Calculated properties

LaCuZn (C2/m, No. 12) by r2SCAN → resistivity–mean free path product along the worst axis 22.9 ×10⁻¹⁶ Ω m²
CaRhGa$_2$ (Pnma, No. 62) by r2SCAN → resistivity–mean free path product along the worst axis 41.2 ×10⁻¹⁶ Ω m²
Ba$_2$Ir$_2$Ge$_2$B (C2/m, No. 12) by r2SCAN → resistivity–mean free path product along the worst axis 74.2 ×10⁻¹⁶ Ω m²
CrB-type ThIr by r2SCAN → resistivity–mean free path product along the worst axis 14.3 ×10⁻¹⁶ Ω m²
ZrTi$_5$Ga$_3$ (P6$_3$/mcm, No. 193) by r2SCAN → resistivity–mean free path product along the worst axis 41.2 ×10⁻¹⁶ Ω m²
LaHfAu$_2$Ga$_2$ (P$\bar{6}$m2, No. 187) by r2SCAN → resistivity–mean free path product along the worst axis 32.7 ×10⁻¹⁶ Ω m², transport spin polarization P$_t$ -4 %
V$_4$W$_3$Cr$_2$ (C2/m, No. 12) by r2SCAN → resistivity–mean free path product along the worst axis 8.67 ×10⁻¹⁶ Ω m²
Mg$_2$NiRh (P4/mmm, No. 123) by r2SCAN → resistivity–mean free path product along the worst axis 16.0 ×10⁻¹⁶ Ω m²
TaNi$_4$P$_2$ (P4$_2$/mnm, No. 136) by r2SCAN → resistivity–mean free path product along the worst axis 16.8 ×10⁻¹⁶ Ω m²
NaPdPb (Fmmm, No. 69) by r2SCAN → resistivity–mean free path product along the worst axis 24.7 ×10⁻¹⁶ Ω m²
Pr$_3$Ru$_2$Ge$_2$ (Pbcm, No. 57) by r2SCAN → resistivity–mean free path product along the worst axis 84.5 ×10⁻¹⁶ Ω m²
La$_6$CoTe$_2$ (P$\bar{6}$2m, No. 189) by r2SCAN+rVV10 → resistivity–mean free path product along the worst axis 69.5 ×10⁻¹⁶ Ω m²